| Compound | Space group | Case | Theory | Remark | Maximum zone-center phonon frequency (no LO-TO splitting) [cm^-1] |
|---|---|---|---|---|---|
| Si2ClF5 | I4mm | - | HSE06 | without LO-TO splitting | 939 |
| Sc<sub>2</sub>InAlN<sub>4</sub> | R-3m, no. 166 | (0001) plane strained biaxially by +0.75% | PBEsol | without LO-TO splitting | 662 |
| Sr<sub>2</sub>AlNbO<sub>6</sub> | P4/mmm, no. 123 | - | MACE-MPA-0 (machine-learned potential) | without LO-TO splitting | 695 |
| Ba<sub>2</sub>Cu<sub>3</sub>AgO<sub>4</sub> | C2/m, no. 12 | - | PET-OMat-S (machine-learned potential) | without LO-TO splitting | 598 |
| CsKPbF6 | P3m1 | -1% biaxial strain in the (0001) plane | PBEsol | without LO-TO splitting | 491 |
| Pt2Mo-type VNi2 | Immm | +1.6% biaxial strain in the (010) plane | r2SCAN | without LO-TO splitting | 272 |
| CsInS<sub>2</sub> | R-3m, no. 166 | - | PBEsol | without LO-TO splitting | 277 |
| Hf<sub>4</sub>AlP | I422, no. 97 | - | PBEsol | without LO-TO splitting | 362 |
| IrRhZnGa | F-43m, no. 216 | - | r2SCAN | without LO-TO splitting | 219 |
| Ga<sub>4</sub>AlP<sub>4</sub>Sb | Imm2, no. 44 | (001) plane strained biaxially by -1% | PBEsol | without LO-TO splitting | 440 |
| TlInSeBr<sub>6</sub> | I-4, no. 82 | - | r2SCAN | without LO-TO splitting | 208 |
| ZrAuGa | P6<sub>3</sub>mc, no. 186 | - | PBEsol | without LO-TO splitting | 217 |
| IrIn<sub>6</sub> | P4/mmm, no. 123 | at 4 GPa | r2SCAN | without LO-TO splitting | 176 |
| Nb<sub>4</sub>AsP<sub>3</sub> | C2, no. 5 | (001) plane strained biaxially by -1.5% | PET-OMat-S (machine-learned potential) | without LO-TO splitting | 401 |
| Hf2Ti2O | P4/mmm | +2% uniaxial strain along [110] | HSE06 | without LO-TO splitting | 489 |
| Ti<sub>2</sub>GaAl<sub>3</sub> | Cmmm, no. 65 | - | PET-OMat-S (machine-learned potential) | without LO-TO splitting | 340 |
| B2 YZn | - | at 2 GPa | PBEsol | without LO-TO splitting | 154 |
| RbTaF<sub>6</sub> | Fm-3m, no. 225 | +2% strain along the [001] axis, no transverse cell relaxation | SG4 | without LO-TO splitting | 678 |
| Ag<sub>2</sub>Ga<sub>2</sub>SeTe<sub>3</sub> | C2, no. 5 | - | MACE-MPA-0 (machine-learned potential) | without LO-TO splitting | 200 |
| alpha-AuO<sub>2</sub>F<sub>6</sub> | - | at 3 GPa | HSE06+D3(BJ) | without LO-TO splitting | 2017 |
| CaScCu<sub>2</sub>Si<sub>2</sub> | P-3m1, no. 164 | - | PBEsol | without LO-TO splitting | 339 |
| MgHg<sub>3</sub>S<sub>4</sub> | P-43m, no. 215 | - | PET-OMAD-S (machine-learned potential) | without LO-TO splitting | 327 |
| MgWF6 | Fm-3m | - | PBEsol | without LO-TO splitting | 685 |
| Ba<sub>2</sub>ZnO<sub>2</sub>Br<sub>2</sub> | C2/m, no. 12 | - | r2SCAN+D3(BJ)-ATM | without LO-TO splitting | 694 |